{"compound": "amorphous-phase As2Se3", "system": "reaction Se-Se + H2O → Se-OH + H-Se of one molecule with one Se-Se bond, at one 2.36 Å bond picked for a low transition state, with the attacked Se bonded to 1 Se and 1 As, and the leaving Se to 1 Se and 1 As at an angle of 99° to the bond, with the molecule beside it, before it reacts", "method": "r2SCAN+rVV10", "remark": "a learned potential made the glass", "distance from the attacked Se to the leaving Se [Å]": 2.37, "distance from the attacked Se to the molecule's O [Å]": 3.80, "distance from the molecule's O to the transferred H [Å]": 0.97, "distance from the leaving Se to the transferred H [Å]": 2.51}